Calculated properties

compound & symmetry & case & theory & remark & top zone-centre optical mode [1/cm] \\
\hline
YMgAl4 & F-43m & - & HISS & without LO-TO splitting & 397 \\
Cd4Zn2Se5Te & P3m1 & at 2 GPa & Stillinger-Weber (force field) & without LO-TO splitting & 322 \\